Simulation summary

Q: What does DFT (r2SCAN) give for Zn2SiO4 (I-42m) (remark: without LO-TO splitting)?
A: The highest-frequency Γ mode without LO–TO splitting is 911 cm^-1.

Q: What does DFT (r2SCAN) give for LiBa₃IrO₆ (C2/c) (remark: without LO-TO splitting)?
A: The highest-frequency Γ mode without LO–TO splitting is 661 cm^-1.

Task: estimate the DFT (r2SCAN) result for BaNiNpS₃ (Cmcm) (remark: without LO-TO splitting).
Answer: highest-frequency Γ mode without LO–TO splitting 322 cm^-1

Task: estimate the DFT (r2SCAN) result for Ti₃W₂O₁₂ (Pbcn) (remark: without LO-TO splitting).
Answer: highest-frequency Γ mode without LO–TO splitting 1041 cm^-1

Q: What does DFT (r2SCAN) give for Zr₂Fe₃Si (P6₃/mmc) (remark: without LO-TO splitting)?
A: The highest-frequency Γ mode without LO–TO splitting is 365 cm^-1.

Task: estimate the DFT (r2SCAN) result for Ho(TeO₃)Cl (Pnma) (remark: without LO-TO splitting).
Answer: highest-frequency Γ mode without LO–TO splitting 833 cm^-1

Task: estimate the DFT (r2SCAN) result for SiBPN₄ (R3) (remark: without LO-TO splitting).
Answer: highest-frequency Γ mode without LO–TO splitting 1391 cm^-1

Task: estimate the DFT (r2SCAN) result for orthorhombic perovskite BaHfS₃ (remark: without LO-TO splitting).
Answer: highest-frequency Γ mode without LO–TO splitting 434 cm^-1